Computed values

[PBEsol] tetragonal KBa2BiO [P4/mmm], neutral V(K), 40-atom supercell, referenced to the pure elements: E_f = 1.39 eV
[PET-OMAD-S (machine-learned potential)] trigonal ordered Hf0.5Zr0.5As0.5P0.5 [P-3m1], neutral V(Zr), 32-atom supercell, referenced to the pure elements: E_f = 3.76 eV
[PBEsol] tetragonal FePtPdNi5 [P4/mmm], neutral Fe(Pt), 32-atom supercell, referenced to the pure elements: E_f = -0.09 eV
[HSE06] orthorhombic Mg2PtPd [Cmmm], neutral V(Mg), 32-atom supercell, referenced to the pure elements (remark: doubtful: it includes the strain energy of another functional's geometry): E_f = 2.56 eV
[SevenNet-l3i5 (machine-learned potential)] rhombohedral ordered GeS0.25Se0.25Te0.5 [R3m], neutral Ge(Se), 32-atom supercell, referenced to the pure elements: E_f = 1.19 eV
[HSE06] Ge2Sb4STe7 [Cm], neutral H interstitial, 42-atom cell, from the pure elements (remark: doubtful: it includes the strain energy of another functional's geometry): E_f = 0.31 eV
[PET-MAD-S 1.6 (machine-learned potential)] WMoSe4 [P-6m2], neutral F interstitial, 24-atom cell, from the pure elements (remark: doubtful: it includes the strain energy of another functional's geometry): E_f = -0.33 eV
[r2SCAN+SOC] monoclinic ordered W0.75Mo0.25S0.25Se1.75 [Pm], neutral V(Se) (site 3 of 7), 24-atom supercell, referenced to the pure elements (remark: doubtful: it includes the strain energy of another functional's geometry): E_f = 2.97 eV
[HSE06] monoclinic ordered Sn0.375Ge0.5625Si0.0625 [Cm], neutral Sn(i), 32-atom supercell, referenced to the pure elements (remark: doubtful: it includes the strain energy of another functional's geometry): E_f = 2.21 eV
[BEEF-vdW] triclinic Sn3Ge9Si2 [P1], neutral V(Si) (site 2 of 2), 28-atom supercell, referenced to the pure elements (remark: doubtful: it includes the strain energy of another functional's geometry): E_f = 0.88 eV
[r2SCAN+SOC] tetragonal Pd9GaSn2 [I4mm], neutral Ga(Sn) (site 2 of 2), 24-atom supercell, referenced to the pure elements (remark: doubtful: it includes the strain energy of another functional's geometry): E_f = -0.10 eV
[HSE06] orthorhombic Hf2BN [Cmcm], neutral V(Hf) (7-fold site), 32-atom supercell, referenced to the pure elements (remark: doubtful: it includes the strain energy of another functional's geometry): E_f = 4.38 eV